Compound, Space group, Functional, Computed energy gap [eV]
La₂Ge₃Te₅Se₅, Pmn2₁, r²SCAN+rVV10, 0.00